Calculated properties

crystal  case  functional  remark  quadrupole coupling C_Q of ¹¹⁵In [MHz]
InGaZnO<sub>4</sub> quenched into the amorphous state at 3 K ps⁻¹  In atom (bonded to 6 O; 3.63 Å from the defect) at interstitial H (charge -1; as a hydroxyl; nearest metals Zn at 2.3 Å, Ga at 2.3 Å, In at 2.5 Å, Ga at 2.8 Å and In at 2.8 Å)  HSE06 on r2SCAN geometries  such values missed their lab check, which had only other elements; a learned potential made the glass; it may ionize in a larger cell; metals trap two of the electrons, and in HSE06 such forms are almost never as stable as charge +1  -247